Computed values

[r2SCAN+U] CaFeGe2O6 (C2/c): calculated density = 4.60 g/cc, signed distance to the hull of all other phases (positive above) = 6 meV atom⁻¹